DFT results

[rev-vdW-DF2] Hf(NEtMe)4 adsorbed on bare W(110), coverage 0.67 per nm², intact: shortest bond from adsorbate Hf to surface W = 2.99 Å
[HSE06] Si-I, Mo interstitial, charge +1, spin 1/2, about C3v symmetry, nucleus: Si with 4 Si at 2.35 to 2.46 Å and 1 Mo at 2.72 Å, 2.72 Å from the atom with the most spin, mean of 3 alike (remark: sensitive to the k-mesh): net spin within the atom's Voronoi cell = 0.067 electrons, PAW-sphere s spin population of the atom = 0.002 electrons, l = 1 component of the spin population in the atom's PAW sphere = 0.029 electrons, d-projected spin magnetization within the atom's PAW sphere = -0.001 electrons
[rev-vdW-DF2] P in place of one Al atom 1.1 Å below the Al-terminated Al3Ta(110) surface (remark: this method missed its lab check on pure metals): formation energy of substitutional P at the Al site relative to PH3(g) − 3/2 H2(g) and Al(s) = 0.02 eV, E_segr from a like site at 4.0 Å depth to this site (negative if exothermic) = -0.09 eV
[transition-state theory on optB88-vdW//r2SCAN+rVV10] amorphous HfO2 with 6.7 OH per nm², reaction HfCl4 → HfCl3* + Cl* at a full inhibitor layer of butanethiol (bound by BuSH + OH* → C4H9S* + H2O; 3.3 per nm²), 1.19 nm² cell, gas at 10 Pa (remark: not checked against measurements; an unconfirmed saddle; one patch of a glass that a learned potential made; the product can fall back, so it assumes a further step that takes 1 s; with estimated vibrations): log₁₀ of the net reaction rate per surface site (s⁻¹) at 150 °C, side reactions ignored = -8.6, log₁₀ of the net reaction rate per surface site (s⁻¹) at 250 °C, side reactions ignored = -7.0, log₁₀ of the net reaction rate per surface site (s⁻¹) at 350 °C, side reactions ignored = -7.7
[PBE0-D3(BJ)//ωB97X-D3(BJ)] the gas-phase ion-pair formation e⁻ + BBr3(NCMe) → BBr2(NCMe)⁺ + Br⁻ + e⁻, NCMe: acetonitrile (remark: not checked against measurements): thermochemical threshold E_th(0 K) = 6.02 eV
[rev-vdW-DF2] pseudomorphic Re on Al(111) (remark: the same calculation in r2SCAN+rVV10 missed its lab check on wetting): wetting energy per atom for monolayer 1 (relative to unstrained bulk metal, negative if wetting is favorable) = 1.09 eV, formation energy per atom of monolayer 2 relative to the unstrained bulk metal = -0.44 eV, formation energy per atom of monolayer 3 relative to the unstrained bulk metal = 0.30 eV, change in surface free energy from the first ML at 0 K, with the metal chemical potential set to the bulk metal = 2.46 J/m2, E_b(1 ML) = (E_slab + N E_atom − E_ML/slab)/N = 7.00 eV, burial energy per atom of the first monolayer, below the substrate's top layer = -1.08 eV
[ωB97M-V//ωB97X-D3(BJ)] gas-phase dissociative ionization e⁻ + Ta(NtBu)(NMe2) → Ta(NtBu)⁺ + NMe2 + 2 e⁻ (remark: not checked against measurements; a ground state's spin is unsure; spin-contaminated): thermochemical threshold E_th(0 K) = 10.55 eV
[transition-state theory on rev-vdW-DF2//r2SCAN+rVV10] clean (001) surface of C54-TiSi2, HfCl4 adsorbed on a full inhibitor layer of butylphosphonic acid (bound by BuPO3H2 → PC4H10O3* + H*; 3.8 per nm²), less one molecule per cell,, simulation cell cross-section 1.57 nm² (remark: not checked against measurements; the slab has a lower form; with estimated vibrations): Arrhenius parameter E_a of molecular desorption at 250 °C = 1.53 eV, log10 of the rate coefficient for molecular desorption in s⁻¹ at 150 °C = -0.6, log10 of the rate coefficient for molecular desorption in s⁻¹ at 250 °C = 2.9, log10 of the rate coefficient for molecular desorption in s⁻¹ at 350 °C = 5.3
[r2SCAN+rVV10] fluorinated β-Ga2O3 (010) surface with an F coverage of 11.6 nm⁻², ligand transfer F* + HCOOH → HCOO* + HF, which hands HCOO to a top Ga atom (originally bonded to 3 F and 2 O), 1.37 nm^2 surface supercell (remark: the saddle may be that of another motion; the surface is metastable, as it has a lower form): zero-point vibrational energy correction to the barrier from the adsorbed state = -0.11 eV, ΔZPE of the transition state relative to the separated reactants = -0.03 eV
[LC-ωPBE-D3(BJ)/SMD//B3LYP-D4] aqueous cleavage of the Si-O bond of Si(OH)2-O in the ring Si(OH)2O(SiH2O)3 (a cluster model of SiO2) by HF, 3 added explicit waters, c(etchant) = 1 mol/L, along the associative path (remark: this method missed its lab check): complexation free energy at 25 °C (reactant complex minus separated reactants) = 22.7 kJ/mol, free energy of TS1 with respect to the isolated reactants at 25 °C (Si–F formation with 2 H transfers) = 56.8 kJ/mol, ΔG of the first intermediate (adduct) vs. separated reactants at 25 °C = 41.4 kJ/mol, TS2 free energy referenced to the free reactants (H-transfer step, T = 25 °C) = 42.9 kJ/mol, second-intermediate free energy referenced to the free reactants (adduct, 25 °C) = 45.8 kJ/mol, Gibbs free energy change from the isolated reactants to transition state 3 (silicon–oxygen bond scission) at 25 °C = 48.2 kJ/mol
[PBEsol on HSE06 geometries] monoclinic O2Zr, Ge substitutional on Zr, charge +1, spin 1/2, about C1 symmetry, nucleus: Zr with 7 O at 2.02 to 2.29 Å, 2.14 Å from the atom with the most spin: ⁹¹Zr quadrupole coupling constant C_Q = -24.2 MHz, net spin within the atom's Voronoi cell = -0.011 electrons
[ωB97M-V/C-PCM//B3LYP-D4] the aqueous cleavage of the Si-O bond of Si(NH2)2(OH)-OSiH3 (a cluster model of silicon oxynitride) by H3PO4, 3 further explicit waters, etchant at 1 mol/L, associative path (remark: this method missed its lab check; in ωB97M-V/SMD it lies below a neighboring minimum, so is no barrier from that side): Gibbs free energy of the fourth transition state (2 H transfers) relative to the separated reactants at 25 °C = 6.1 kJ/mol
[HSE06] InGaZnO4 in P2/m, Mn on Ga's site, Ga and Zn ordered in rows, charge +1, spin 3/2, about Cs symmetry, nucleus: In with 6 O at 2.15 to 2.33 Å, 3.65 Å from the atom with the most spin (remark: the isotropic part lacks core polarization): isotropic part of the ¹¹⁵In hyperfine interaction = 7.34 MHz, axial component of the ¹¹⁵In hyperfine tensor, (A∥ − a_iso)/2 = 0.96 MHz
[ωB97M-V without VV10//ωB97X-D3(BJ)] gaseous SiMe(OMe)3, name: trimethoxy(methyl)silane: μ_tot = 1.18 D
[r2SCAN-D4//rev-vdW-DF2] solid Mg(C8H20N2)(hfac)2 (C8H20N2 has SMILES CCN(CC)CCN(C)C), molecular crystal, space group P21/c, 4 formula units per primitive cell, an ordered model of a disordered crystal (remark: the same calculation in rev-vdW-DF2 missed its lab check on differences between like compounds): ΔE_sub (static, no vibrations) = 112.5 kJ/mol, enthalpy of sublimation at 298 K, estimated as the static sublimation energy minus 2RT = 107.6 kJ/mol, ΔE_disp (D4 part of the static sublimation energy) = 71.5 kJ/mol
[HISS] α-quartz SiO2 in P3221, Hg on Si's site, net spin 0 μB at charge 0 and 1 μB at charge -1, in a metastable form at charge 0 (remark: this method missed its lab check): (0/-1) defect level above the top of the valence band = 2.95 eV, (0/-1) defect level below the bottom of the conduction band = 6.02 eV
[LAK on r2SCAN geometries] amorphous InGaZnO_x (In/Ga/Zn molar ratio 1/1/2), O atom (neighbours Ga at 1.84 Å (which has 4 O), Zn at 1.92 Å (4 O), Zn at 1.94 Å (4 O); H at 2.15 Å; 2.15 Å from the defect) at interstitial H (charge 0; as H on metal; nearest metals Zn at 1.7 Å, Ga at 2.0 Å, Zn at 2.3 Å, Ga at 2.5 Å and Ga at 3.4 Å) (remark: a learned potential made the glass; the structure isn't a minimum in HSE06; this form is never the stable one in HSE06): contact hyperfine parameter for O-17 = -66.0 MHz, oxygen-17 principal hyperfine parameter A of smallest magnitude = -30.0 MHz, principal ¹⁷O HFCC (middle in magnitude) = -31.0 MHz, ¹⁷O hyperfine coupling A_zz (largest-magnitude principal value) = -139 MHz
[r2SCAN+rVV10] paired Sc_Al substituents at the 180° DW on (21-30) in wz-AlN, IDB*, kink density 1 per 2.5 cells, wall displacement via kink migration, defect charge state q = 0, located at (0.333, 0.667, 0) and (-0.667, -0.333, 0) in the non-polar reference (parent) cell, wall coverage one per 82 Å²: distance from Sc to its nearest bonded neighbour at the lowest-energy domain-wall site = 2.01 Å, q_Bader(Sc) at the most stable domain-wall site = 1.87 e, minimum Sc bond length in the lower-energy domain = 2.01 Å, AIM charge of Sc (Bader partitioning) in the domain of lowest energy = 1.88 e
[LAK] ZrOsSi in Pnma, r2SCAN structure, axes b < a < c (remark: its Fermi surface is small, so slight doping could change this greatly; it has a gap, or nearly one, in some functional, so may be no metal): mean Fermi velocity v_F = 2.86 ×10⁵ m/s
[CCSD(T)//PBE0-D3(BJ)] the gas-phase reaction TiCp(OMe)3 + H2O → Ti(OH)(OMe)3 + CpH (remark: not checked against measurements; the barrier from the reactants' complex may be much higher): one-step barrier height in enthalpy at 298 K with respect to the free reactants = 87.8 kJ/mol
[HSE06] AuSiY in P63/mmc, cell and coordinates from the r²SCAN meta-GGA: Sharvin conductance per unit area through the (0001) plane = 0.364 ×10¹⁵ S/m², Sharvin conductance per unit area through the (10-10) plane = 0.319 ×10¹⁵ S/m², Sharvin conductance per unit area through the (11-20) plane = 0.314 ×10¹⁵ S/m², Sharvin conductance per unit area through the (10-11) plane = 0.328 ×10¹⁵ S/m²
[ωB97M-V with measured sublimation enthalpies and rev-vdW-DF2's formation energy of the solid] the reaction PtCl2(CO)2(g) + 2 SiH4(g) → PtSi(s) + SiCl2(g) + 2 CO(g) + 4 H2(g) (remark: this method missed its lab check): heat of reaction at 298 K (ΔH) = -1.71 eV
[r²SCAN] polar orthorhombic (Pca21) Hf0.5Zr0.5O2 with Ge on 6.25% of the cation sites, (111) film at +1% biaxial strain, one quasi-random Hf15Zr15Ge2O64 cell, uniform polarization reversal with oxygen crossing the cation planes, through Pbcm (remark: not checked against measurements): transition-state energy for polarization switching, relative to the initial polar state = 195.7 meV per formula unit, ΔE(reversed − initial), same dopant site occupancy = 3.3 meV per formula unit, spontaneous polarization P_s (half the switched charge along c) = 81.6 μC cm⁻²
[HISS] structural model 3 of the Si(001)/SiO2 interface, Si dangling bond (backed by three Si, a model of the Pb1 centre) near the interface, 1.0 Å into the Si from interface 1, total charge 0, reaction: Si• + H2 → Si-H + H (remark: one path at one site in one model; the same calculation in HSE06 missed its lab check): E_TS − E_IS = 1.20 eV, reverse barrier = 0.16 eV, energy change of the reaction (products minus reactants) = 1.04 eV
[LAK with a full core hole on r2SCAN geometries] amorphous InGaZnO_x (In/Ga/Zn molar ratio 2/2/1), O atom (neighbours In at 2.07 Å (which has 5 O), In at 2.09 Å (6 O), In at 2.12 Å (6 O)), pristine structure from quench run 2, 1 eV line broadening, absolute energy scale set by the measured peak of ZnO (remark: not checked against measurements; a learned potential made the glass): O K-edge XAS peak cross-section (1st of 4 peaks) = 0.90 Mb, O K-edge XAS peak cross-section (peak 2 of 4) = 0.72 Mb, O K-edge XANES peak cross-section (peak 3 of 4) = 0.66 Mb, oxygen K-edge X-ray absorption cross section at peak 4 of 4 = 0.35 Mb
[HSE06] polar Pca2₁ ZrO2 containing Ba on 3.12% of cation sites together with compensating O-site vacancies on 1.56% of O sites, stress-free, Zr31BaO63 SQS supercell, one configuration: mean static relative permittivity at constant strain = 25.3, clamped static relative permittivity along a (long axis) = 21.7, b-axis static k value at fixed strain = 26.5, static relative permittivity ε_r along the polar c-axis at constant strain = 27.6
[r2SCAN-D4//ωB97X-D3(BJ)] the gas-phase dissociation AsH(SiH3) → AsH + SiH3 (remark: not checked against measurements): bond dissociation energy D_0 = 2.53 eV
[r²SCAN] amorphous gallium zinc oxide with an atomic Ga:Zn ratio of 1:5, Zn atom (bonded to 3 O and 1 H; to 3 O without the defect; 1.73 Å from the defect) at interstitial H (charge -1; as H on metal; nearest metals Zn at 1.6 Å, Zn at 1.7 Å, Zn at 3.2 Å, Zn at 3.2 Å and Zn at 3.2 Å) (remark: not checked against measurements; a learned potential made the glass; usually not the lowest form at this charge; without the cell's charged background, about 0.2 eV higher per unit of positive charge; with the core hole its sign may differ): initial-state Zn 1s core-level binding energy shift relative to the Zn average in the defect-free film = -0.09 eV, initial-state zinc 1s core-electron binding energy minus that of the same atom without the defect = -0.49 eV
[ωB97M-V//ωB97X-D3(BJ)] gas-phase ion-pair formation e⁻ + BMe(NEt2) → B(NEt2)⁺ + CH3⁻ + e⁻ (remark: not checked against measurements): thermochemical threshold E_th(0 K) = 10.78 eV
[HSE06] B-O5Ta2, Zn interstitial, using elemental reference phases for the atomic chemical potentials (remark: a lower state may be missing; not checked against measurements): midgap formation energy = -1.68 eV, equilibrium charge state for a mid-gap Fermi level = 2 e, defect formation energy at the valence band maximum (q = +2) = -6.44 eV
[PBE0-D3(BJ)//ωB97X-D3(BJ)] the gas-phase addition WO2Cl2 + Si2H6 → WO(SiH3O)(SiH3)Cl2 (remark: not checked against measurements): enthalpy of reaction at 298 K = -64.5 kJ/mol
[r2SCAN+rVV10 on rev-vdW-DF2 geometries] bare Cu(100), ordered monolayer of the phosphonic acid C8H19O3P (R-PO(OH)2 → RPO3H* + ½ H2, R = octyl), 5.26 molecules per nm², 2 per cell (remark: not checked against measurements; a proton has passed between the heads, so the equation gives their average form): reaction energy per molecule relative to the uncoated surface and gas-phase molecules (negative = favorable) = -2.61 eV